formula; case; theory; remark; ground-state q_Bader(Zn) [e]; atoms-in-molecules (AIM) charge on Zn with the core vacancy present and its charge counted [e]
hydroxylated wurtzite ZnO(0001) with a bridging OH density of 5.6 × 10¹⁴ cm⁻²; "surface Zn atom (bonded to 3 O, and to O of the adsorbate; 1.2 Å below the adsorbate-free surface's top heavy atom) beside the adsorbed product of the step O-SnCl3* + H2O → O-SnCl2(OH)* + HCl (earlier: SnCl4 binds at O-H and loses Cl as HCl), adsorption density 0.92 nm⁻²"; r2SCAN on r2SCAN+rVV10 geometries; "the slab has an unscreened polarization field; the product may have lower forms"; 1.29; 1.88